Simulation summary

## interstitial N2 molecule in a-InZnO with In:Zn = 1:3, Fermi energy at the conduction band edge, relative to gaseous N2
DD-PBE0 results
remark: a learned potential made the glass; not checked against measurements; without dispersion
standard deviation of the formation energy across sites adjacent to voids in charge state 0: 0.47 eV

## amorphous Al2O3 (7.2 F nm⁻²), reaction Al(NMe2)2* + F* + Ga(NMe2)3(g) → Al(NMe2)3* + GaF(NMe2)2(g) at a top Al atom (originally bonded to 2 O and 2 F), lateral cell area of 1.11 nm²
r2SCAN+rVV10 results
remark: not checked against measurements; a state may be metastable; one patch of a glass that a learned potential made; the surface is metastable, as it has a lower form
energy of reaction for ligand uptake: 0.37 eV